Simulation summary

Ac4N3 (space group R-3m) by r²SCAN → formation energy per atom -1.11 eV/atom
Pr2Sb4Zn (space group P-4m2) by Meep, on r2SCAN → ER of the wire-grid polarizer (WGP) at 365 nm 34.7 dB, wire grid polarizer transmission (365 nm) 64 %
ReTi3 (space group Immm) by r²SCAN → bulk modulus K 154 GPa
Ge2Ti (space group Cmcm) by r2SCAN, from the Fermi surface → average plasma frequency 2.99 eV